Calculated properties

Calculations on Ta5B6(010) grown on Sc2Si2O7(010) with r2SCAN+rVV10 yield a shortest film–substrate distance of 2.10 Å.